Computed values

* metal-to-metal interface of bcc Mo(001) with an interfacial N dose of 6.7 × 10¹⁴ at/cm², listed from the bottom up, close-packed rows parallel: r²SCAN (remark: an idealized interface; a lower electronic state may exist) areal Bader charge density of the N -10.4 e/nm²